DFT results

CsFeAlH6 in P312 | r²SCAN shifted to the HSE06 gap | n⊥c (λ = 589 nm) 2.03 | refractive index for 589 nm light polarised parallel to the c-axis 1.92
BaCd2Cs2S4 in No. 12 | r²SCAN+rVV10 shifted to the HSE06 gap | principal refractive index at 589 nm (axis inclined 7° to c) 2.15 | refractive index along the b axis at 589 nm 2.20 | n(589 nm) nearly ⊥ bc 2.21
NiThF6 in Fm-3m | r²SCAN+U | spacing between the uppermost valence band and the next one of like spin 0.00 eV
Ag4Au in No. 12 | r2SCAN | ρλ figure of merit along the worst transport axis 10.7 ×10⁻¹⁶ Ω m²